| Crystal | Case | Method | Remark | Result |
|---|---|---|---|---|
| Se in place of Si at the interface of NiSi(010) on Si(001) | 1.69×10¹⁴ per cm² | hybrid DFT (HSE06) | a lone dopant may differ; an idealized interface; the same calculation in r2SCAN failed its lab check | n-type Schottky barrier height 0.41 eV; Schottky barrier height for holes 0.74 eV |
| PdSi on AlN(000-1) | - | DFT (r2SCAN) | - | interface energy per unit area 1.62 J/m2 |
| VFeSb(110) (F-43m) on top of Ca3SnO(110) (Pm-3m) | - | r2SCAN+rVV10 with HSE06 band edges | - | valence band lineup (film measured from the substrate) -0.92 eV; conduction band lineup (film measured from the substrate) 0.29 eV |
| rhodium/In2AsP(110) | - | r2SCAN with HSE06 band edges | this method failed a lab check: a barrier's change between two contacts on one III–V crystal; this method failed a lab check: a barrier's change between two nitrides or other such compounds on Si or Ge | n-SBH 0.04 eV; p-SBH 0.71 eV |
| Fm-3m Pd(100) on P63/mmc PtSn(10-10) | - | r2SCAN+rVV10 | - | work of separation (WoS) 3.00 J/m2; minimum distance across the interface d_min 2.54 Å; contact potential difference (CPD) 0.65 eV |
| titanium aluminide (110) (P4/mmm)/RbTmO2(0001) (R-3m) stack | - | r2SCAN+rVV10 with HSE06 band edges | this method failed a lab check: a barrier's change between two metals on one substrate; 4f levels left out | n-SBH 4.37 eV; p-SBH 0.74 eV |
| platinum disulfide (0001) (P-3m1) on top of Li2CeN2(0001) (P-3m1) | - | r2SCAN+rVV10 with HSE06 band edges | - | valence band lineup (film measured from the substrate) -0.37 eV; conduction band lineup (film measured from the substrate) -1.85 eV |
| Se-for-P substitution at the TiN/InP interface, TiN(001) ∥ InP(001) | 0.72×10¹⁴ cm⁻² | DFT (r2SCAN) | the Fermi level reaches a band edge; an idealized interface; this method failed its lab check on Si and Ge | change in electron barrier height upon doping 0.17 eV |
| Nb3Si(110) (P4_2/n)/aluminum fluoride (01-12) (R-3c) stack | - | r2SCAN+rVV10 with HSE06 band edges | this method failed a lab check: a barrier's change between two metals on one substrate | n-SBH 3.24 eV; p-SBH 7.50 eV |
| Ti2AlC(0001) (P6_3/mmc)/AgLaOS(001) (P4/nmm) stack | - | r2SCAN+rVV10 with HSE06 band edges | this method failed a lab check: a barrier's change between two metals on one substrate | n-SBH 0.02 eV; p-SBH 2.38 eV |
| platinum manganese (001) (P4/mmm)/antimony selenide (100) (Pnma) stack | - | r2SCAN+rVV10 | - | minimum distance across the interface d_min 2.43 Å; interface dipole (ID) 0.42 eV |
| trimolybdenum silicide/silicon(001) | - | DFT (r2SCAN) | - | interface energy per unit area 1.53 J/m2 |
| a-ZrO2/crystalline ReTa interface | - | r2SCAN with HSE06 band edges | a learned potential made the glass; doubtful | p-SBH 4.01 eV |
| SrMg2Bi2(10-11) (P-3m1) on top of lithium phosphate (100) (Pnma) | - | r2SCAN+rVV10 with HSE06 band edges | - | valence band lineup (film measured from the substrate) 4.91 eV; conduction band lineup (film measured from the substrate) -2.49 eV |
| monolayer SnSe on RuAl(110) | - | r2SCAN+rVV10 with HSE06 band edges | the sheet didn't stay whole; this method failed a lab check: a barrier's change between two contacts, against spectra | n-SBH 0.638 eV; p-SBH 0.907 eV |
| GaAsP (P content 56.25%)/gallium arsenide interface on a (001) GaAs substrate | - | HSE06+SOC | - | conduction band lineup (second layer measured from the first layer) -0.255 eV; valence band lineup (first layer measured from the second layer) -0.152 eV; computed band gap Eg of the first layer 1.711 eV; computed band gap Eg of the second layer 1.304 eV |
| IrGe(011) (Pnma)/potassium(110) (Im-3m) stack | - | r2SCAN+rVV10 | - | work of separation (WoS) 1.24 J/m2; minimum distance across the interface d_min 3.15 Å; contact potential difference (CPD) 2.39 eV |
| tantalum nitride (10-10) (P-62m)/ScAlN2(100) (Pmc2_1) [wurtzite (11-20)] stack | - | r2SCAN+rVV10 | - | minimum distance across the interface d_min 2.08 Å; interface dipole (ID) 0.39 eV |
| Ti3Pt5/SiGe(001) | - | r2SCAN with HSE06 band edges | this method failed its lab check | n-SBH 0.65 eV; p-SBH 0.39 eV |
| YSn3/In2AsP(001) | - | DFT (r2SCAN) | - | interface energy per unit area -0.13 J/m2 |
| bismuth vanadate (010) (Pbcn) on top of beryllium sulfide (110) (F-43m) | - | r2SCAN+rVV10 with HSE06 band edges | - | valence band lineup (film measured from the substrate) -1.66 eV; conduction band lineup (film measured from the substrate) -2.19 eV |
| substitutional Sc on the Ga or In site at the In0.25Ga0.75As/GaAs(001) heterointerface | 0.78×10¹⁴ cm⁻² | DFT (r2SCAN) | - | E_seg (relative to bulk GaAs) -0.24 eV; E_seg (relative to bulk In0.25Ga0.75As) 0.05 eV; change in the band discontinuities ΔEv and ΔEc (In0.25Ga0.75As minus GaAs) 0.00 eV |
| P3121 Te(10-10) on R-3m BaGeF6(01-12) | - | r2SCAN+rVV10 with HSE06 band edges | - | valence band lineup (film measured from the substrate) 5.68 eV; conduction band lineup (film measured from the substrate) -2.47 eV |
| copper gallium diselenide (110) (I-42d) on top of silicon(110) (Fd-3m) | - | r2SCAN+rVV10 with dielectric-dependent hybrid r2SCAN band edges | - | valence band lineup (film measured from the substrate) -0.31 eV |